Formula  Symmetry  Functional  Result
CoGd$_{2}$I$_{2}$Si  #156  r2SCAN+rVV10  current spin polarization -18 %
AlNbTi  #194  DFT (r2SCAN)  ε$_{2}$^inter(3 eV) 16; ε$_{2}$^inter(5 eV) 9.3
beta-terbium  -  DFT (r2SCAN)  Tb 5d contribution to N(E$_{F}$) in states per eV per Tb atom 2.03
Ca$_{4}$MnN$_{4}$  #62  DFT (r2SCAN)  stiffness coefficient c$_{44}$ 52.6 GPa; stiffness coefficient c$_{55}$ 37.7 GPa; stiffness coefficient c$_{66}$ 43.7 GPa